Task: estimate the PET-MAD-S 1.6 (machine-learned potential) result for hexagonal HgZnSe2 in P6_3mc, hexagonal (50% unlike-species pairs, P3m1 ordering).
Answer: V/N 26.1 Å3/atom